HSE predicts that Rh6CuNiAl4 (space group I4/mmm) (remark: doubtful: the cell and its end members may not have kept one structure) has an energy of mixing from Rh3CuAl2 and Rh3NiAl2 in the P4/mmm structure of -6.742 meV/atom.